MACE-MPA-0 (machine-learned potential) gives Sr4PdCu3 [No. 25] (remark: without LO-TO splitting) a highest optical phonon frequency at Γ of 150 cm^-1.
DFT (PBEsol) predicts that Fe3PtNi4 [No. 47] (under uniaxial strain of +0.5% in the [100] direction) has a total magnetic moment per atom of 1.37 μ_B/atom.
EAM (force field) gives MoPt3Co2 [No. 187] (remark: without LO-TO splitting) a highest optical phonon frequency at Γ of 265 cm^-1.
HSE06+D3 gives Sn2PtS3Se3 [P3m1] (at 3 GPa) a relative change in volume ΔV/V0 of -8.865 %.
r2SCAN meta-GGA gives ScNi2Si3 [I4/mmm] (+3% uniaxial strain along [100]) a c of 23.19 Å, a ρ_calc of 4.775 g cm⁻³, a mean NN distance of 2.348 Å, a shortest Sc–X distance (X in the first shell) of 2.908 Å, a maximum first-shell Sc–neighbour separation r_max of 3.040 Å and an average lateral strain of -0.596 %.
r2SCAN+D3(BJ) predicts that NbMo3S3Se5 [No. 156] (under 1 GPa) has a density of states within about 0.4 eV of the Fermi energy of 0.215 states/eV per atom.
r2SCAN meta-GGA predicts that U2Ru2Ga [No. 127] (remark: doubtful: it includes the strain energy of another functional's geometry) has an enthalpy of formation of -0.30 eV atom⁻¹.
DFT (PBEsol) predicts that Sc4ZrFe5 [No. 123] has a ρ_calc of 6.157 g cm⁻³, a mean NN distance of 2.671 Å, a cell length a of 3.097 Å, a c of 15.47 Å and a mean distance between the scandium site and the 8 closest atoms of 2.686 Å.
r2SCAN+rVV10 predicts that ordered La2Ni3AuSi0.5Ge3.5 [No. 121] ((001)-plane biaxial strain: -1%) has a theoretical band gap Eg of 0.00 eV.
SevenNet-0 (machine-learned potential) gives Co6AgCu [No. 12] a bulk elastic modulus of 180 GPa.
r2SCAN meta-GGA predicts that Ir5Pd [P4/mmm] has a V/N of 14.4 Å3/atom.
r2SCAN meta-GGA gives Co2Cu2NiAl5 [No. 2] a theoretical band gap Eg of 0.00 eV.
DFT (PBEsol) predicts that La3Ir7Pd2 [No. 166] has a bulk elastic modulus of 202 GPa.
DFT (PBEsol) gives AgAuZnSiTe4 [I-4] a V/N of 28.9 Å3/atom.
r2SCAN meta-GGA predicts that TiMnCoGa [No. 216] (remark: doubtful) has a total magnetic moment per atom of 1.08 μ_B/atom.
HSEsol predicts that NbIr [No. 123] (under uniaxial strain of -2% in the [001] direction) has a theoretical band gap Eg of 0.00 eV. Experiment gives unstrained NbIr (phase not stated) a band gap of 0 eV (a metal, no gap).
DFT (PBEsol) predicts that Li2PtH6 [Fm-3m] (+2% uniaxial strain along [110], other dimensions held) has a theoretical band gap Eg of 2.54 eV.
rMS-RPBEl gives ordered VPtS3Te0.5Se0.5 [No. 1] (FM spin arrangement) (remark: doubtful: it includes the strain energy of another functional's geometry) an enthalpy of formation of -0.46 eV atom⁻¹.
HSE06 hybrid DFT gives Ir3Fe [No. 63] a total magnetic moment per atom of 0.00 μ_B/atom.
DFT (PBEsol) gives Mn2C [No. 58] a total magnetic moment per atom of 0.98 μ_B/atom.
r2SCAN meta-GGA gives LaCoSiP [No. 129] (in the unit cell of LaIrSiP) a C13 of 32.26 GPa, a C33 of 70.24 GPa, a C44 of 33.24 GPa, a max. atomic spin moment ms of 0.688 μ_B, a νH of 0.216 and a vL (polycrystal) of 4.818 km s⁻¹.
rVV10 predicts that BiInSe3 [R3m] has an enthalpy of formation of -0.42 eV atom⁻¹.
rVV10 gives Ru2CoPt4Cu [No. 123] ((001)-plane biaxial strain: -0.5%) a density of states within about 0.2 eV of the Fermi energy of 1.125 states/eV per atom, a DOS spin polarization near EF of -15.26 %, a max. atomic spin moment ms of 1.957 μ_B, a magnetocrystalline anisotropy energy (positive for an easy axis) of -0.190 meV atom⁻¹, a magnetocrystalline anisotropy energy density (positive for an easy axis) of -2.078 MJ/m³ and an orbital moment of the most magnetic element of 0.064 μ_B.
HSE06 hybrid DFT predicts that LiRhSe2 [P-3m1] has a theoretical band gap Eg of 1.40 eV.
rMGGAC predicts that BaPtTeS6 [P312] (remark: doubtful) has a CBM effective mass of 0.88 m₀.
WC predicts that CaPt2GaSi [No. 129] has a theoretical band gap Eg of 0.00 eV.
DFT (PBEsol) predicts that In7P3As3Sb [No. 44] has a V/N of 27.8 Å3/atom.
rev-vdW-DF2 gives ordered Sn0.375Si0.625C [No. 156] an enthalpy of formation of 0.64 eV atom⁻¹.
HSE06 hybrid DFT gives GaB5N3P3 [No. 8] (remark: doubtful: it includes the strain energy of another functional's geometry) an enthalpy of formation of -0.21 eV atom⁻¹.
DFT-LDA predicts that Re3FeCo4 [I4/mmm] (remark: doubtful) has a density of states within about 0.4 eV of the Fermi energy of 1.125 states/eV per atom, a DOS spin polarization near EF of -4.80 % and a max. atomic spin moment ms of 1.518 μ_B.
HSE06 hybrid DFT gives ordered W0.75Mo0.25O3 [No. 107] (remark: doubtful: it includes the strain energy of another functional's geometry) an enthalpy of formation of -2.06 eV atom⁻¹.
DFT (PBEsol) predicts that Zr5N4 [No. 87] has a density of states within about 0.2 eV of the Fermi energy of 0.442 states/eV per atom.